Task: estimate the MACE-MPA-0 (machine-learned potential) result for NaAgGa₂O₄ (No. 166) (superlattice with a 2 + 2 repeat).
Answer: average volume per atom 12.6 Å3/atom

Task: estimate the PET-OMat-S (machine-learned potential) result for Hg4CdSe2Te3 (Imm2) (+0.5% biaxial strain in the (010) plane).
Answer: average volume per atom 34.4 Å3/atom

Task: estimate the rSCAN result for NaGaS₂ (No. 164).
Answer: average volume per atom 18.5 Å3/atom

Q: What does DFT (PBEsol) give for BaCaPH (No. 186)?
A: The average volume per atom is 25.6 Å3/atom.